Computed values

With HSE06 hybrid DFT, we obtain for the Cd_Ga–O_P pair in GaP (charge -1, spin 1/2, about C3v symmetry, nucleus: P with 4 Ga at 2.36 to 2.40 Å, 2.4 Å from the atom with the most spin, mean of 6 alike) (remark: this charge is never the stable one; probably depends on the cell's size; the isotropic part lacks core polarization) an A_iso(³¹P) of 55.8 MHz and a ³¹P anisotropic hyperfine coupling constant b (A∥ = a + 2b) of 4.61 MHz.